First-principles data

r²SCAN+U shifted to the HSE06 gap gives Na$_2$CoH$_2$F$_8$ in C2/m, #12 a direct absorption onset at α = 1 μm⁻¹ of 4.55 eV, a theoretical onset energy in excess of the band gap E$_g$ of 0.72 eV, a direct absorption onset at α = 10 μm⁻¹ of 4.67 eV, an α$_{dir}$(589 nm) of 0.00 per μm and an ideal solar cell efficiency for a 0.5 μm thick absorber with direct absorption only of 0.0 %.

r2SCAN predicts that Sr2Zn7In in P-4m2 has an absorptive part of the interband relative permittivity at 0.5 eV of 64, an absorptive part of the interband relative permittivity at 0.75 eV of 39, an absorptive part of the interband relative permittivity at 1 eV of 29, an absorptive part of the interband relative permittivity at 1.25 eV of 23, an absorptive part of the interband relative permittivity at 1.5 eV of 20 and an absorptive part of the interband relative permittivity at 2 eV of 17.